{"formula": "Co5 Ni2 Ru3", "sg": "Amm2", "xc": "PBEsol", "density [g cm⁻³]": 10.59, "average nearest-neighbor distance ⟨dNN⟩ [Å]": 2.483, "lattice parameter along the a axis [Å]": 3.553, "b-axis lattice constant [Å]": 3.548, "lattice constant c [Å]": 17.80, "Ru–neighbour distance averaged over the 12 closest atoms [Å]": 2.526}